| compound | space group | theory | enthalpy of formation [eV atom⁻¹] |
|---|---|---|---|
| SnLa3N2 | I4/mmm | r2SCAN | -1.31 |